When the (11-21) UIr<sub>3</sub>B<sub>2</sub> surface in P6/mmm, #191 is calculated with DFT-r2SCAN, the workfunction is 4.40 eV.

We ran r2SCAN+rVV10 on the (010) Zr<sub>2</sub>CuSi<sub>4</sub> surface in Cmcm, #63 and found that its workfunction is 4.18 eV.

When the (211) Cr<sub>8</sub>Re surface in I4/mmm, #139 is calculated with DFT-r2SCAN, the workfunction is 4.24 eV.

When the (100) Ta<sub>2</sub>Be surface in I4/mcm, #140 is calculated with DFT-r2SCAN, the workfunction is 4.11 eV.